First-principles data

Rh(acac)2(ads) on Rh(111), acac: acetylacetonate / rev-vdW-DF2 / q$_{Bader}$(ads) -0.64 e / Δφ on adsorption at 1.57 nm² per adsorbate -1.10 eV / largest harmonic frequency of the adsorbed species 3038 cm⁻¹
orthorhombic lutetium germanide (Lu$_{3}$Ge$_{4}$) (space group Cmcm), structure optimized with r2SCAN, axes chosen so that c > b > a / DFT (r2SCAN) / mean Fermi velocity v$_{F}$ 6.25 ×10⁵ m/s
orthorhombic lanthanum nickel silicide (LaNiSi$_{2}$) (space group Cmcm), geometry optimized at the r²SCAN level, axis convention c < a < b / DFT (r2SCAN) / a-axis ρ₀λ figure of merit in the constant-mean-free-path approximation 14.6 ×10⁻¹⁶ Ω m² / b-axis ρ₀λ figure of merit in the constant-mean-free-path approximation 24.3 ×10⁻¹⁶ Ω m² / (ρ₀λ)_c, constant mean free path 11.5 ×10⁻¹⁶ Ω m² / resistivity scaling figure of merit ρλ (constant-λ approximation, from orientation-averaged σ) 15.3 ×10⁻¹⁶ Ω m²
adlayer of TiCp on Si-terminated C49-TiSi2(021) (axes a < c < b), 1.36 nm² of surface per periodic cell / rev-vdW-DF2 (remark: not checked against measurements; at best metastable in rev-vdW-DF2; a forced packing, past saturation) / mean energy of formation per adsorbate from Ti(s), CH$_{4}$(g) and H$_{2}$(g) at 5.2 per nm² 4.52 eV
gaseous SeO2Cl2⁺, doublet, cation of: dichlorodioxoselenium / ωB97X-D3(BJ) / highest O Hirshfeld spin population 0.88 / integrated spin density on each Cl atom (Hirshfeld partitioning) 0.00
amorphous HfO2 with 6.7 OH per nm², reaction Ru(tmm)(CO)3 → Ru(tmm)(CO)2* + CO (Ru(tmm)(CO)3 = tricarbonyl(trimethylenemethane)ruthenium), 1.19 nm² cell / r²SCAN+rVV10 (remark: not checked against measurements; one patch of a glass that a learned potential made) / reaction energy with the products still adsorbed, referenced to the separated reactants 0.29 eV / ΔE$_{r}$ for non-interacting reactants going to non-interacting products 0.68 eV / desorption energy of the gaseous by-product 0.39 eV
*CH$_{3}$C(CH$_{2}$)NC + *O → *CH$_{3}$C(CH)NC + *OH on Ni(111) / RPBE//rev-vdW-DF2 / activation energy relative to the separately adsorbed reactants 0.88 eV
CHCHCHCHCH* → CHCHCHCH* + CH* on the Si-terminated (10$\bar{1}$1) surface of hexagonal MoSi$_{2}$ / rev-vdW-DF2 / d$_{TS}$(C–C) of the breaking bond 2.00 Å / magnitude of the TS imaginary frequency with the slab atoms held fixed 418 cm⁻¹ / Bader charge on the adsorbate in the transition state (net) -3.05 e / ZPE(TS) − ZPE(reactant state) -0.09 eV
β-Si$_{3}$N$_{4}$(10$\bar{1}$0) with 4.5 × 10¹⁴ NH$_{2}$/cm² and 4.5 × 10¹⁴ NH/cm², etch step (*N)3Si(NH2) + HF(g) → (*N)2SiF(NH2) + *NH (HF breaking the Si-N back bond, with a neighbouring group of the surface as the proton's relay), computational cell spanning 1.32 nm² in the surface plane / r²SCAN+rVV10 / newly formed Si–F bond distance in the product state 1.63 Å / length of the new N-H bond in the product (shorter of two) 1.01 Å / length of the new N-H bond in the product (longer of two) 1.02 Å
cubic nickel disilicide (space group Fm$\bar{3}$m), H substituting for Ni in an off-center position / RPBE (remark: not checked against measurements; the real crystal may never be dilute in its defects) / defect formation energy relative to the lowest-energy H site at the Ni-rich limit where a native defect becomes spontaneous 1.44 eV / defect formation energy relative to the lowest-energy H site at the Si-rich limit where a native defect becomes spontaneous 0.00 eV / defect formation energy relative to the lowest-energy H site, with chemical potentials halfway between their extremes 0.46 eV
a shorted capacitor of wurtzite ZnO (0001) between Si-ended CoSi2(111) electrodes, 8 cation planes thick, fluorite-type CoSi2 strained to fit the film, abrupt single-domain model / RPBE on r²SCAN+rVV10 geometries (remark: not checked against measurements; an electrode reconstructed; carriers spilled into the film in r2SCAN+rVV10, so barriers and fields reflect a pinned band edge, not the interface) / electric field across the film thickness (negative when opposing the polarisation) 4.7 MV/cm
indium atom replacing gallium in a free-standing GaS monolayer / dielectric-dependent range-separated hybrid r²SCAN (remark: such values missed their lab check) / (0/1-) level relative to the valence band maximum 4.12 eV / (0/1-) level's depth below the conduction band minimum 0.17 eV / (0/-1) charge transition level relative to the vacuum level -3.22 eV